First-principles data

Crystal; Space group; Functional; Heat of formation [eV/atom]; experimental value
Ti₄ZnC₂P; #187; MACE-MPA-0 (machine-learned potential); -0.8; -
BaTiRuAs2; I-4m2; SevenNet-0 (machine-learned potential); -0.9; -
Na₂Fe₂OSe₂; #139; PBEsol; -0.7; -
Y3BiSe4F4; P3m1; HSE06+D3(BJ); -2.7; -
Ag2InGaSe4; I-42m; r2SCAN+SOC; -0.5; -
AlPtCu₄; #216; PBEsol; -0.2; -
ZnP2; Pna21; r2SCAN+rVV10; -0.3; ZnP2 (tetragonal, P41212): formation enthalpy -101.7 kJ/mol (298 K)
VP2; C2/m; PBEsol; -0.7; -